(100)-oriented ScZrSe surface (space group P4/nmm, no. 129), film thickness 11.3 Å
functional: DFT-r2SCAN
work function φ: 3.3 eV

(110)-oriented RhPt$_{4}$Al$_{5}$ surface (space group P4/m, no. 83), film thickness 4.8 Å
functional: DFT-r2SCAN
work function φ: 4.6 eV

(100)-oriented YAu$_{2}$Ga$_{2}$ surface (space group P4/nmm, no. 129), film thickness 8.5 Å
functional: DFT-HSE06
remark: doubtful: the cells may differ in a second way, such as a distortion that only some of them made, so their differences needn't come from the stated change
work function φ: 4.0 eV

ZrSnTe4 (space group Imma), (110) surface, 14.0 Å film
functional: DFT-HSE06
remark: doubtful: this k-mesh is coarse for a metal
work function φ: 5.6 eV

(110)-oriented BaMg$_{3}$ surface (space group Fm-3m, no. 225), film thickness 11.0 Å
functional: r²SCAN+SOC
work function φ: 2.4 eV

(11-20)-oriented Pt$_{2}$SnBi surface (space group P-6m2, no. 187), film thickness 6.4 Å
functional: HSE12s
work function φ: 4.5 eV

(110)-oriented TiVO$_{4}$ surface (space group Pmma, no. 51), film thickness 6.6 Å
functional: DFT-r2SCAN
work function φ: 5.4 eV

NaPoSe2 (space group I41/amd), (101) surface, 16.0 Å film
functional: DFT-HSE06
work function φ: 4.3 eV

Ti4W (space group P21/m), (001) surface, 13.8 Å film
functional: r²SCAN+SOC
work function φ: 3.3 eV

(11-20)-oriented Y$_{2}$HfN$_{3}$ surface (space group P-3m1, no. 164), film thickness 10.0 Å
functional: BEEF-vdW
work function φ: 3.1 eV

(100)-oriented V$_{7}$Rh surface (space group I4/mmm, no. 139), film thickness 10.4 Å
functional: r²SCAN+SOC
work function φ: 4.7 eV

(110)-oriented Hf$_{2}$VC$_{3}$ surface (space group I4/mmm, no. 139), film thickness 4.5 Å
functional: HSE12s+SOC
remark: doubtful
work function φ: 3.1 eV

MnAl2 (space group Fddd), (010) surface, 3.9 Å film
functional: DFT (LDA)
work function φ: 4.6 eV

La$_{3}$Au$_{2}$As$_{4}$, slab model of the (010) surface, ≈8-Å-thick layer, indices in the ordered crystal's lattice basis
functional: DFT-r2SCAN
work function φ: 4.0 eV

CoNiAs (space group Pnma), (010) surface, 5.2 Å film
functional: r²SCAN+rVV10
work function φ: 4.7 eV

Hf3Cu4Si2 (space group P-62m), (10-10) surface, 16.2 Å film
functional: DFT-HSE06
work function φ: 3.4 eV

(100)-oriented Sr$_{2}$PtZn surface (space group P2$_{1}$/m, no. 11), film thickness 11.5 Å
functional: r²SCAN+SOC
work function φ: 3.1 eV

(010)-oriented Ti$_{6}$MoCo$_{5}$ surface (space group Cmmm, no. 65), film thickness 6.3 Å
functional: DFT-HSE06
work function φ: 4.4 eV

ScZrPtPd, (110) film, about 9 Å thick, with Cu for the outermost Pd
functional: DFT-HSE06
work function φ: 3.5 eV

(001)-oriented perovskite EuCrO$_{3}$ surface, film thickness 8.0 Å
functional: DFT-r2SCAN
remark: not the ground state; doubtful: a label or description may not fit the structure that was computed
work function φ: 4.7 eV

(001)-oriented RuAsSe surface (space group P2$_{1}$, no. 4), film thickness 8.5 Å
functional: mTASK
work function φ: 4.5 eV

(110)-oriented Mo$_{3}$Ge$_{2}$Si$_{4}$ surface (space group I4/mmm, no. 139), film thickness 9.1 Å
functional: DFT-r2SCAN
work function φ: 4.2 eV

(001)-oriented Ti$_{6}$Ru$_{5}$Ir surface (space group Immm, no. 71), film thickness 12.9 Å
functional: HISS
work function φ: 4.6 eV

YPdBC, (100) film, about 9 Å thick (on the ordered crystal's own axes), with Pt for the outermost Pd
functional: DFT-PBEsol
work function φ: 4.0 eV